Computed values

Task: estimate the PBEsol result for CuGaSeTe in R3m, No. 160.
Answer: density of states N(E) averaged over approximately EF ± 0.2 eV 0.278 states/eV per atom

Task: estimate the r²SCAN+rVV10 result for TiSnS2Se2 in C2/m, No. 12.
Answer: density of states N(E) averaged over approximately EF ± 0.2 eV 0.185 states/eV per atom, Hill-averaged shear modulus GH 19.76 GPa, modulus of elasticity (Hill average) 49.80 GPa and Poisson's ratio (Hill) 0.260

Task: estimate the r2SCAN result for Pt2Cu3Ga2 intermetallic in R3m, No. 160 (-1.5% uniaxial deformation along [0001]).
Answer: density of states N(E) averaged over approximately EF ± 0.2 eV 0.373 states/eV per atom, strain energy 1.913 meV per atom and uniaxial stress (tension positive) -3.104 GPa

Q: What does PBEsol give for NiCu3Ru5 in Imm2?
A: The density of states N(E) averaged over approximately EF ± 0.2 eV is 0.945 states/eV per atom.